Computed values

zinc-blende GaAs (space group F-43m), interstitial W, charge +2, spin 1, about C3v symmetry, nucleus: As with 4 Ga at 2.46 to 2.55 Å and 1 W at 2.85 Å, 2.85 Å from the atom with the most spin, mean of 3 alike / r2SCAN on HSE06 geometries (remark: the isotropic part lacks core polarization; in a test radical the isotropic part was over 25% off the all-electron value) / Fermi contact hyperfine constant of ⁷⁵As: 1.11 MHz / axial hyperfine interaction parameter b for ⁷⁵As (where A∥ = a + 2b): 6.79 MHz